First-principles data

Compound  Symmetry  Theory  Theoretical gravimetric energy density (Na-ion cathode) [Wh/kg]
Na2SrMnV2O8  P21/c  DFT (r2SCAN)  353
NaCu(SO4)F  C2/c  DFT (r2SCAN)  652